First-principles data

(100) silicon with a 2×1 dimer reconstruction and every dimer atom singly H-terminated, etch step (*Si)2(*SiH)Si(OCH3) + HF(g) → (*Si)2SiF(OCH3) + *SiH2 (HF breaking the Si-Si dimer bond), periodic slab with a lateral area of 1.18 nm²
functional: RPBE//r2SCAN+rVV10
remark: r2SCAN+rVV10 missed its lab check on barriers
Ea (from the adsorbed state): 1.62 eV
relative TS energy (separated reactants = 0): 1.43 eV
ΔE‡_rev: 2.34 eV

methylated amorphous SiO2 (a model of SiOCH), with 2.8 Si-CH3 and 1.4 OH per nm², carrying the product of O-H* + Ru(EtCp)2 → O-Ru(EtCp)* + EtCpH, reaction Ru(EtCp)* + H2 → RuH* + EtCpH, 1.45 nm² cell
functional: optB88-vdW//r2SCAN+rVV10
remark: not checked against measurements; a lower path may exist; a spin crossing wasn't calculated; one patch of a glass that a learned potential made; the precursor's own reaction is doubtful; the slab may have a lower form
activation barrier relative to the adsorbed state: 1.77 eV
ETS − E(separated reactants): 1.35 eV

H-terminated Si(001)-(2×1) except at the reaction site, reaction AsH2C(CH3)3(g) → AsHC(CH3)3* + H* (dissociative adsorption; AsHC(CH3)3 goes to the Si atom and H to the Ge atom) at the two atoms of one dimer (bare Si and bare Ge), 2.36 nm² slab cell
functional: rev-vdW-DF2//r2SCAN+rVV10
remark: r2SCAN+rVV10 missed its lab check on barriers
Ea from the adsorbed state: 0.55 eV
saddle-point energy relative to the separated reactants: -0.68 eV
backward reaction barrier: 1.38 eV